First-principles data

Q: What does DFT-PBEsol give for a (010) slab of WTaGeSi3 in Amm2 (6.9 Å film)?
A: The mean density of states in a window of roughly ±0.2 eV centred on EF is 0.681 states/eV per atom.

Q: What does DFT-PBE give for a (010) slab of TiZrHfN3 in Imm2 (6.7 Å film)?
A: The mean density of states in a window of roughly ±0.2 eV centred on EF is 0.363 states/eV per atom.